Calculated properties

HSE gives Pb4Sn3S6Se [Cm] a theoretical min. direct gap of 0.442 eV.
r²SCAN predicts that monoclinic PtCu5 [C2/m, No. 12] has an E_f of -0.08 eV/atom.
GGA-PBEsol predicts that tetragonal MnRu3Al2 [P4/mmm, No. 123] (remark: not the ground state) has a lattice constant a of 2.951 angstrom, a lattice parameter c of 8.945 angstrom, a ρ_calc of 8.785 g/cm3 and a mean nearest-neighbor separation of 2.546 angstrom.
DFT-LDA predicts that orthorhombic GeS (strained +5.4% in shear between [010] and [001]) (remark: doubtful: it relaxed to a cell whose proportions differ from the given one's by over 8%) has a me* of 0.19 m_0.